Calculated properties

When triclinic SbB3S6 in No. 2 is calculated with r²SCAN+rVV10, the volume is 23.3 Å3/atom.
We ran r²SCAN+rVV10 on the orthorhombic NaLiNb2Te4 (010) surface in No. 58 and found that its IP is 1.84 eV.
When the monoclinic Ca7CdZn16Sb16 (20-1) surface in No. 12 is calculated with DFT (r2SCAN), the specific surface energy is 0.47 J m-2.
We ran r²SCAN+rVV10 on tetragonal TlHgInTe4 in No. 82 and found that its magnetic moment is 0.00 μB/atom.
When triclinic Ba8Bi2O11 in No. 2 is calculated with DFT (r2SCAN), the volume is 21.7 Å3/atom.
We ran r²SCAN+U on triclinic Sm2MnScO6 in No. 2 and found that its modulus of rigidity is 81 GPa and its Young's modulus (Y) is 211 GPa.
When tetragonal Ba4Hf2C2O7 in No. 129 is calculated with hybrid DFT (HSE06), the calculated smallest direct band-gap energy Eg,dir is 4.32 eV and the calculated band gap with SOC is 4.25 eV.
When K2InCr2VS8 in C2/m is calculated with DFT (r2SCAN) (remark: the magnetic order is undecided), the maximum local magnetic moment is 2.76 μ_B, the magnetization is 0.21 T, the Fermi-level spin polarization magnitude is 98 % and the lowest energy among non-FM spin configurations, referenced to FM is 0.0 meV per magnetic atom.
When tetragonal BaLaZr2AsO5 in No. 129 is calculated with DFT (r2SCAN), the ΔEf is -3.19 eV atom⁻¹.
When hexagonal CoPt in No. 194 is calculated with DFT (r2SCAN), the density is 15.72 g/cm^3, the energy above the lowest-energy combination of other phases is 53 meV per atom, the atomisation energy per atom is 5.29 eV atom⁻¹ and the DOS at EF is 0.72 per eV per atom. Experiment gives CoPt (phase not stated) a density of 15.7 g/cm³ (X-ray density).
When the orthorhombic Hf2Ta2O9 (100) surface in No. 46 is calculated with DFT (r2SCAN) (remark: may be polar), the specific surface energy is 2.57 J m-2.
We ran r²SCAN+rVV10 on tetragonal CdAl2GeAs4 in No. 121 and found that its static relative permittivity εr screening a point charge is 12.3.
We ran r²SCAN+rVV10 on cubic MgNiTe in No. 216 and found that its density is 6.36 g/cm^3, its energy above the lowest-energy combination of other phases is 194 meV per atom, its atomisation energy per atom is 3.57 eV atom⁻¹ and its DOS at EF is 0.01 per eV per atom.
When triclinic InGa7O12 in No. 2 is calculated with hybrid DFT (HSE06), the calculated electronic band gap is 3.93 eV.
When Hf2ReIr in Amm2 is calculated with DFT (r2SCAN), the calculated electronic band gap is 0.00 eV.
We ran DFT (r2SCAN) on the orthorhombic Ir3Si (131) surface in No. 63 (remark: on (131), O next to Si, H to Ir) and found that its DFT-r2SCAN energy of side-by-side H2O dissociation products is -1.80 eV.